Zn on Hf's site near the interface of amorphous HfO2 on amorphous InGaZn4O7, 1.0 Å into the amorphous HfO2 from interface 2, at a site bonded to 7 O by HISS (remark: one site in one model; a metastable level in HSE06; not converged with the cell's size; the same calculation in HSE06 missed its lab check) -> transition level above valence band of amorphous InGaZn4O7 (-1/-2) 1.86 eV